Simulation summary

| Crystal | Symmetry | Theory | E − E(Pbca) [meV per atom] |
|---|---|---|---|
| hexagonal tungsten trioxide | P6/mmm | PBE | 32.01 |
| anatase hafnium oxide | I41/amd | MACE-MPA-0+D3(BJ) (machine-learned potential) | 37.28 |